Calculated properties

With transition-state theory on optB88-vdW//r2SCAN+rVV10 (no better than guessing on published processes), we obtain for the initial uptake of bis(ethylcyclopentadienyl)ruthenium after the inhibitor aniline (100 Pa; a full layer wherever it stays) on Cu<sub>2</sub>O(100) model of Cu native oxide (5.6 bridging OH nm⁻²) compared with the methylated amorphous SiO<sub>2</sub> model of SiOCH (2.8 Si-CH<sub>3</sub> nm⁻², 1.4 OH nm⁻²) (precursor at 10 Pa) (remark: r2SCAN+rVV10 missed its lab check on sticking probabilities; first steps on ideal surfaces, not a film's selectivity; one patch of a glass that a learned potential made; the slab may have a lower form; this approach missed its lab check on selectivity; uptake on SiOCH is rough; uptake on oxidised Cu is rough) a log10 of the uptake rate on oxidised Cu over that on SiOCH at 250 °C of -15.5 and a log10 of the uptake rate on oxidised Cu over that on SiOCH at 350 °C of -13.7.
Calculations on an In atom (bonded to 5 O; to 4 O without the defect; 3.42 Å from the defect) at an O vacancy (charge +2; the missing O was bonded to 4 In; nearest metals In at 2.1 Å, In at 2.2 Å, In at 2.3 Å, In at 2.3 Å and In at 3.4 Å) in indium zinc oxide (amorphous, 5 In per 1 Zn) with HSE06 on r2SCAN geometries (remark: such values missed their lab check, which had only other elements; a learned potential made the glass; includes a lasting rearrangement of the glass; the sign means little, as η is near 1) yield a ¹¹⁵In nuclear quadrupole coupling constant (C_Q) of 298 MHz.
Calculations on the band of the rock of SiH3 bonded to Ge (2 modes per cell) at the reacting site after the step Si2H6(g) → SiH3* + SiH3* (at the two atoms of one dimer (bare Si and bare Ge)) on (001) face of silicon (2×1 structure, rest of the surface covered with H) (2.4 nm² cell) with PBEsol (remark: not checked against measurements; the product may have lower forms; rough, from few k-points) yield an in-plane IR intensity per cell (x + y) of 23 km/mol.
Calculations on an unsupported 6-cation-layer (001) slab cleaved from ferroelectric o-Hf<sub>0.5</sub>Zr<sub>0.5</sub>O<sub>2</sub> (Pca21) (polar axis c, Hf and Zr in alternate planes, 1×2 cell, with 1 × (O²⁻ added on the positive face and O²⁻ taken off on the negative face) per 53 Å² cell) with r2SCAN+rVV10 (remark: not checked against measurements; it may have no barrier to the lower form; only metastable) yield a surface energy σ (mean of both faces) of 2.21 J/m^2, an energy measured from that of the bulk P21/c monoclinic structure of 647.8 meV per cation, a ΔE above the lowest-energy configuration found for the same film of 45 meV per cation and an E<sub>vac</sub>(P+ face) − E<sub>vac</sub>(P− face) of -0.64 eV.
Calculations on Mg/Hf co-substituted wurtzite AlN with cation-site fractions of 16.7% Mg and 16.7% Hf ((0001) film at -1% biaxial strain, one quasi-random Al32Mg8Hf8N48 cell) with PBEsol (remark: not checked against measurements) yield an a-axis length of 3.211 Å and a unit-cell dimension along the c axis of 5.087 Å.
With transition-state theory on r2SCAN+rVV10, we obtain for the reaction Si-H + H2S → Si-SH + H2 of one molecule with one Si-H bond in a-SiCN:H (39 at.% H, Si<sub>36</sub>N<sub>22</sub>C<sub>28</sub>H<sub>54</sub>) (at one 1.5 Å bond picked for a low transition state, with the attacked Si bonded to 2 H, 1 N and 1 C, and the leaving H to 1 Si) (remark: not checked against measurements; the glass is a bond-switching model; no tunnelling or back reaction) a log10 of the frequency factor in s⁻¹ at 900 °C, zero-point term included of 11.5.
Calculations on a surface Si atom (bonded to 4 Ni and Si, and to F of the adsorbate; 0.1 Å above the adsorbate-free surface's top heavy atom; one of 2 alike) beside reacted F2 (split into 2 × F (on Si)) on clean NiSi(010) (Pnma setting, b the shortest axis) (coverage 0.89 per nm²) with r2SCAN on r2SCAN+rVV10 geometries (remark: the thin slab distorts; the surface is metastable, as it has a lower form; other products may be lower) yield a ground-state QTAIM charge of Si of 1.07 e and a final-state Bader charge of Si, including the core-hole charge of 0.41 e.
Calculations on H<sub>2</sub>O* dissociation to OH* + H* over ε-TaN(10-11) with N termination with optB88-vdW//rev-vdW-DF2 (remark: not checked against measurements) yield a ΔE<sub>r</sub> (each adsorbed species calculated separately) of -1.86 eV.
Calculations on the transformation of HF plus Ge(GeH<sub>3</sub>)<sub>3</sub>(SiH<sub>2</sub>OH) into SiH<sub>2</sub>F(OH) plus GeH(GeH<sub>3</sub>)<sub>3</sub> under aqueous conditions (undissociated molecules at 1 mol/L in pure water, no explicit solvent) with DLPNO-CCSD(T)/CBS//B3LYP-D4 plus ωB97M-V/SMD solvation (remark: checked against only a few measurements; the continuum hydrates HF too weakly) yield a Gibbs free energy of reaction at 25 °C of -118.2 kJ mol⁻¹.
Calculations on molybdenum disilicide (MoSi<sub>2</sub>) [No. 139] with PBEsol on rescaled r2SCAN geometries (remark: not checked against measurements) yield a bulk ballistic conductance per unit area along [1-1-1] at 300 K of 0.156 ×10¹⁵ S/m².
Calculations on a surface Si atom (bonded to 3 N, and to C of the adsorbate; 0.5 Å above the adsorbate-free surface's top heavy atom) beside reacted AlMe2Cl (split into CH3Al (on N), CH3 (on Si) and Cl (on Si)) on bare β-Si3N4(10-10) (coverage 0.76 per nm²) with r2SCAN on r2SCAN+rVV10 geometries (remark: other products may be lower) yield a ground-state QTAIM charge of Si of 3.02 e and a final-state Bader charge of Si, including the core-hole charge of 2.72 e.
Calculations on the aqueous conversion of [InBr(H2O)5]²⁺ (octahedral, singlet) to [InBr(H2O)6]²⁺ (pentagonal bipyramidal, singlet) (balanced by liquid water) with PBE0-D3(BJ)/SMD//B3LYP-D4 with no outer waters (remark: not checked against measurements) yield a ΔG°(25 °C) of 22.4 kJ mol⁻¹.
With r2SCAN + Boltzmann transport with a constant mean free path, we obtain for BaPtAs<sub>2</sub> [No. 63] (r2SCAN structure, axes c < a < b) (remark: not checked against measurements) an orbital magnetoresistance with the field perpendicular to the current (three-axis average, field × mean free path = 100 T nm) of 2.4 %, an orbital magnetoresistance with the field perpendicular to the current (three-axis average, field × mean free path = 1000 T nm) of 61 %, an orbital magnetoresistance with field parallel to current (average of three axes, B times mean free path = 100 T nm) of 1.4 % and an orbital magnetoresistance with field parallel to current (average of three axes, B times mean free path = 1000 T nm) of 26 %.
With ωB97M(2)//PBE0-D3(BJ), we obtain for the gas-phase reaction GaH2(OtBu) → GaH + tBuOH (remark: not checked against measurements) a single-step enthalpy barrier at 298 K of 234.7 kJ mol⁻¹.
Calculations on the reaction hfac* → CF3C(O)CC(CF3)O* + H* on Ru(0001) (hfac: hexafluoroacetylacetonate) with rev-vdW-DF2 (remark: not checked against measurements) yield a ΔE<sub>r</sub> (each adsorbed species calculated separately) of 0.02 eV.
Calculations on a Ga atom (neighbours O at 1.90, 2.01, 2.01, 2.05 and 2.18 Å; H at 1.73 Å; nearest metal Ga at 2.96 Å; 1.73 Å from the defect) at an O vacancy holding one H (charge 0; as H on metal; the missing O was bonded to 3 Ga; nearest metals Ga at 2.2 Å, Ga at 2.4 Å, Ga at 2.6 Å, Ga at 3.1 Å and Ga at 3.3 Å) in amorphous Ga2O3 with LAK on r2SCAN geometries (remark: not checked against measurements; a learned potential made the glass; the isotropic part lacks core polarization; this form is never the stable one in HSE06) yield an isotropic average Tr(A)/3 of the ⁶⁹Ga hyperfine tensor of 38.0 MHz, a smallest-magnitude ⁶⁹Ga A-tensor principal value of 35.5 MHz, a gallium-69 principal hyperfine parameter A of intermediate magnitude of 35.7 MHz and a ⁶⁹Ga HFC tensor principal value of greatest magnitude of 42.9 MHz.